First-principles data

Within DFT-r2SCAN, In2AlP2As in Cm (on the lattice of In2GaP2As) is found to have a computed smallest direct gap of 1.383 eV.
Within DFT (LDA), Mg2Y3Tl in #164 is found to have a density of states within about 0.2 eV of the Fermi level of 0.939 states/eV per atom.
Within optPBE-vdW, orthorhombic osmium diboride is found to have a density of states within about 0.2 eV of the Fermi level of 0.210 states/eV per atom.
UAuAs2 in #129 was studied in optB88-vdW (remark: doubtful: it includes the strain energy of another functional's geometry), where its formation energy equals -0.42 eV per atom.
Experiment gives CdTe (zinc blende, F-43m) a band gap of 1.5 eV. cinnabar cadmium telluride was studied in SCAN+rVV10, where its computed band gap equals 0.38 eV.
Within SevenNet-l3i5 (machine-learned potential), La2ZrSn2 in #71 is found to have a formation energy of -0.59 eV per atom.
La2CuIrAs2O2 in #115 (under biaxial strain of -4.5% in the (001) plane, other dimensions fixed) was studied in TM, where its density of states within about 0.2 eV of the Fermi level equals 0.468 states/eV per atom.
Within DFT-r2SCAN, YScCO in #166 is found to have a bulk modulus of 141 GPa.
MnGe4Se5 in #79 was studied in DFT-PBEsol (remark: not the ground state), where its magnetic moment equals 0.50 μB per atom.
Within MN12-L, rocksaline MgWN2 (under biaxial strain of +1% in the (0001) plane) is found to have an electron effective mass of 0.46 electron masses.
Within MACE-MPA-0 (machine-learned potential), Ni3RhPt2 in #156 is found to have a bulk modulus of 223 GPa.
In5CN4 in #87 (under biaxial strain of +2.25% in the (110) plane) was studied in CHGNet 0.3.0 (machine-learned potential), where its energy relative to the unstrained cell equals 5.540 meV/atom and its mean in-plane stress, positive in tension equals 2.889 GPa.